* Ba2AlTaO6 [Fm-3m]: r2SCAN meta-GGA magnetic moment 0.0 μB per atom
* Li4Mn2P3 [C222, No. 21]: r2SCAN meta-GGA magnetic moment 0.4 μB per atom
* TlSn2IrS6 [P63/mcm, No. 193]: r2SCAN meta-GGA magnetic moment 0.0 μB per atom
* post-aragonite SrCO3: r2SCAN+rVV10 magnetic moment 0.0 μB per atom
* ThCoC2 [Amm2, No. 38]: r2SCAN meta-GGA magnetic moment 0.0 μB per atom
* Mg3Sb2 [P-3m1, No. 164]: r2SCAN+rVV10 magnetic moment 0.0 μB per atom
* TlBeCl4 [P-3, No. 147]: rev-vdW-DF2 magnetic moment 0.0 μB per atom
* NiHg [Pm-3m, No. 221]: r2SCAN meta-GGA magnetic moment 0.0 μB per atom